Calculated properties

[r2SCAN meta-GGA] HfTiH3 in Cmmm, No. 65: formation enthalpy = -0.49 eV per atom
[r2SCAN meta-GGA] Sr2UO5 in P2_1/c, No. 14: magnetic moment = 0.00 μB/atom
[HSE06 hybrid DFT] Ba2HgWO6 in Fm-3m, No. 225: calculated smallest direct band-gap energy E_g,dir = 4.44 eV, calculated density = 8.33 g/cm³, formation energy with respect to competing phases = 91 meV per atom
[PET-OMAD, Reuss's bound at 300 K, on a structure that the potential relaxed and DFT didn't] LiPd2Si2 in I4/mmm, No. 139: Reuss-averaged bulk modulus B_R at 300 K (ML potential) = 82.1 GPa
[r2SCAN+D4] Li3Ti4(N3)N6 in C2/m: calculated density = 3.69 g/cm³
[r2SCAN meta-GGA] Ca2HfTe4 in Cmmm, No. 65: calculated band gap = 0.84 eV
[r2SCAN meta-GGA] CaSO4·2H2O gypsum: calculated density = 2.34 g/cm³, formation energy with respect to competing phases = 3 meV per atom, cohesive energy = 4.33 eV per atom [experimental value: density 2.3 g/cm³ (selenite (gypsum), 290 K)]
[r2SCAN, averaged at 300 K] Li2ThN2 in P-3m1, No. 164: mean hole effective mass m_h* = 0.89 mₑ
[r2SCAN+D4] CCl4 in I-43m: V/N = 27.8 Å³/atom
[PBEsol against the same mixture] KBrO3 in R3m, No. 160, compare: mixture: PBEsol decomposition energy ΔE_decomp (compound minus competing-phase mixture) = 10 meV per atom
[Boltzmann equation in PET-MAD, on a structure that the potential relaxed and DFT didn't] Cs2AgAuO2 in Fmmm, No. 69, temperature: 300: wave-like tunneling fraction of κ_L at 300 K from the Boltzmann transport equation with a machine learning potential = 11 %, four-phonon scattering rate normalized to the total rate for heat-carrying phonons at 300 K (BTE with MLP force constants) = 10 %, phonon MFP at 50% of cumulative κ_L at 300 K from the Boltzmann transport equation with an MLIP = 12.6 nm
[r2SCAN meta-GGA] SrCdSe2 in P3m1: calculated smallest direct band-gap energy E_g,dir = 1.27 eV
[r2SCAN, of the electrons alone, at long wavelengths] Y2O2Se in I4/mmm, No. 139: refractive index (RI) = 2.350, birefringence = 0.235
[r2SCAN meta-GGA] FeRh3 in P6_3/mmc, No. 194: V/N = 13.4 Å³/atom
[r2SCAN+rVV10] AuBr2Cl in Pnnm, No. 58: formation enthalpy = -0.22 eV per atom
[derived from r2SCAN and from harmonic phonons (PBEsol)] Rb2Mg2HF5 in P4/mmm, No. 123: harmonic volumetric specific heat at 298 K calculated with PBEsol = 2.54 MJ/(m³·K)